First-principles data

HfNbCSn(11-20) surface (No. 164), 8.2-Å-thick slab | DFT (r2SCAN) | work function Φ: 3.8 eV
Ni3InAl2 (P4/mmm), (110) surface, 4.1 Å film | DFT (r2SCAN) | work function Φ: 4.7 eV
MgMo2Si2(100) surface (No. 127), 6.6-Å-thick slab | DFT (r2SCAN) | work function Φ: 4.3 eV
ScIrAl2 (Cmcm), (001) surface, 10.5 Å film | DFT (r2SCAN) (remark: doubtful) | work function Φ: 4.1 eV
Hf3TaFe4(110) surface (No. 123), 10.9-Å-thick slab | r²SCAN+rVV10 | work function Φ: 4.6 eV
TaMo6 (R-3), (11-20) surface, 17.6 Å film | WC | work function Φ: 4.0 eV
PtGeSb(010) surface (No. 14), 9.7-Å-thick slab | hybrid DFT (HSE06) | work function Φ: 4.9 eV
Sc4Zr5(110) surface (No. 139), 20.2-Å-thick slab | DFT (r2SCAN) | work function Φ: 3.1 eV
SrAgZn2In(100) surface (No. 44), 6.5-Å-thick slab | HISS | work function Φ: 3.4 eV
CaCu8As4 (I4/m), (101) surface, 3.6 Å film | DFT (LDA) | work function Φ: 4.8 eV
PrAuAl(010) surface (No. 62), 4.5-Å-thick slab | PBEsol+SOC | work function Φ: 3.5 eV
marcasite-type NiSe2(001) surface, 9.1-Å-thick slab | SCAN+rVV10 | work function Φ: 5.0 eV
NbPd8 (I4/mmm), (100) surface, 12.4 Å film | r²SCAN+D3(BJ)-ATM | work function Φ: 4.7 eV
HfTaSe2Te2 (No. 12), freestanding sheet, layer count 2 | HISS | work function Φ: 4.6 eV
La2GaTe(001) surface (No. 63), 8.7-Å-thick slab | hybrid DFT (HSE06) | work function Φ: 2.9 eV
TaNi4Ga (C2/m), (010) surface, 11.7 Å film | DFT-PBEsol | work function Φ: 4.8 eV
Ba2CuO4(001) surface (No. 139), 6.4-Å-thick slab | hybrid DFT (HSE06) (remark: doubtful) | work function Φ: 3.6 eV
Hf2Co2In, (100) slab, slab thickness of about 7 Å, indexed in the ordered cell, Co atoms nearest the surface replaced with Ni | DFT (r2SCAN) | work function Φ: 3.9 eV
HfMoGe (Pnma), (001) surface, 16.5 Å film | BEEF-vdW | work function Φ: 4.5 eV
MgZr2Au3, (101) slab, film thickness ca. 12 Å, Miller indices {301} in the underlying tetragonal lattice, Hg substitution at the outermost Au positions | HISS | work function Φ: 3.8 eV
Ir8Rh2Co(100) surface (No. 12), 13.2-Å-thick slab | r²SCAN+rVV10 | work function Φ: 4.9 eV
Ta4N5(100) surface (No. 87), 6.8-Å-thick slab | DFT-PBEsol | work function Φ: 3.0 eV
Ti3W4 (Fmm2), (100) surface, 7.9 Å film | DFT-PBEsol | work function Φ: 3.9 eV
In2Te3(0001) surface (No. 167), 13.3-Å-thick slab | r²SCAN+D3(BJ) (remark: doubtful) | work function Φ: 5.7 eV